Crystal  Space group  Method  net spin moment [μ_B/atom]
AlGa2S3Cl3  Pc, #7  DFT (PBE)  0.00